{"compound": "CaF2", "space_group": "Fm-3m, cubic", "system": "P = 2 GPa", "method": "GGA-PBEsol", "cell parameter a [Å]": 5.386, "ρ_calc [g/cm3]": 3.320, "nearest-neighbor distance averaged over all atoms [Å]": 2.332, "minimum distance from Ca to its nearest neighbors [Å]": 2.332, "maximum first-shell Ca–neighbour separation r_max [Å]": 2.332, "ΔV/V [%]": -2.169, "experimental value": "CaF2 (Fm-3m) at ambient pressure: a = 5.45 Å; CaF2 (fluorite, Fm-3m) at ambient pressure: density = 3.179 g/cm³ (at STP)"}
{"compound": "2H-Ag", "system": "hexagonal close-packed starting structure", "method": "optB86b-vdW", "remark": "doubtful", "⟨vF⟩ [10⁵ m/s]": 12.66, "E − E_fcc [meV atom⁻¹]": 1.12}